First-principles data

DFT-HSE06 gives Ru_Ti in rutile titanium dioxide (charge 0, spin 1, about D2h symmetry, nucleus: Ti with 6 O at 1.91 to 1.99 Å, 3.59 Å from the atom with the most spin, mean of 4 alike) (remark: hardly checked against measurements for such a metal) a ⁴⁷Ti hyperfine matrix eigenvalue with the smallest absolute value of -0.13 MHz, a principal value of A(⁴⁷Ti) with the second-largest magnitude of -0.24 MHz, a largest-magnitude principal value of the ⁴⁷Ti hyperfine tensor of -0.95 MHz and a core contribution to A_iso(⁴⁷Ti) of 0.22 MHz.
DFT-HSE06 predicts that Ti_Zr–Hf_Zr in monoclinic zirconia [P21/c] (charge -1, spin 1/2, about C1 symmetry, nucleus: Ti with 7 O at 2.03 to 2.34 Å, part of the defect and with the most spin) (remark: transition-metal guests' couplings missed their lab check; much of the isotropic part may be the PAW potential's error; the orbital term is left out, and may be large) has a ⁴⁷Ti hyperfine matrix eigenvalue with the smallest absolute value of 14.0 MHz, a principal value of A(⁴⁷Ti) with the second-largest magnitude of 39.6 MHz, a largest-magnitude principal value of the ⁴⁷Ti hyperfine tensor of 76.4 MHz and a core contribution to A_iso(⁴⁷Ti) of 61.5 MHz.
DFT-HSE06 gives Ru_Ti in antiferrodistortive strontium titanate (charge +2, spin 1, about C1 symmetry, nucleus: Ti with 6 O at 1.88 to 2.01 Å, 3.93 Å from the atom with the most spin) (remark: hardly checked against measurements for such a metal; some of the distortion may be the host's own) a ⁴⁷Ti hyperfine matrix eigenvalue with the smallest absolute value of 0.63 MHz, a principal value of A(⁴⁷Ti) with the second-largest magnitude of 0.66 MHz, a largest-magnitude principal value of the ⁴⁷Ti hyperfine tensor of 0.67 MHz and a core contribution to A_iso(⁴⁷Ti) of -0.02 MHz.